DFT results

## 4H-silicon carbide, Cl_C-H_i, ground-state structure at each charge state q
DFT-HSE06 results
remark: not checked against measurements
relaxation volume (charge +2, Fermi level at the valence band top): 13.1 Å³
relaxation volume (charge +2, Fermi level at the conduction band bottom): 13.8 Å³
slope of the formation energy with tensile biaxial strain in the (001) plane (charge +2, Fermi level at the valence band top): -418 meV/%
slope of the formation energy with tensile strain under uniaxial stress along [100] (charge +2, Fermi level at the valence band top, minimum over orientations): -169 meV/%
slope of the formation energy with tensile strain under uniaxial stress along [100] (charge +2, Fermi level at the valence band top, maximum over orientations): -157 meV/%

## monoclinic HfO2 (P21/c), C on O's site, in its lowest form at each charge
DFT-HSE06 results
remark: not checked against measurements
relaxation volume (charge +1, Fermi level at the valence band top): 2.3 Å³
relaxation volume (charge +1, Fermi level at the conduction band bottom): 2.4 Å³

## α-alumina, point defect Cu_Al, ground-state structure at each charge state q
DFT-HSE06 results
remark: not checked against measurements
relaxation volume (charge -1, Fermi level at the valence band top): 5.2 Å³
relaxation volume (charge -1, Fermi level at the conduction band bottom): -3.0 Å³

## diamond cubic silicon, point defect Ga_i, ground-state configuration along the migration path
DFT-HSE06 results
remark: the same calculation in r2SCAN missed its lab check
relaxation volume (charge +1, Fermi level at the valence band top): 14.9 Å³
relaxation volume (charge +1, Fermi level at the conduction band bottom): 12.1 Å³

## wurtzite aluminum nitride (P63mc, hexagonal), Hf_Al-V_Al, ground-state structure at each charge state q
DFT-r2SCAN results
remark: not checked against measurements
relaxation volume (charge -2, Fermi level at the valence band top): 9.9 Å³
relaxation volume (charge -2, Fermi level at the conduction band bottom): -3.5 Å³
slope of the formation energy with tensile biaxial strain in the (001) plane (charge -2, Fermi level at the valence band top): -633 meV/%
slope of the formation energy with tensile strain under uniaxial stress along [100] (charge -2, Fermi level at the valence band top, minimum over orientations): -246 meV/%
slope of the formation energy with tensile strain under uniaxial stress along [100] (charge -2, Fermi level at the valence band top, maximum over orientations): -216 meV/%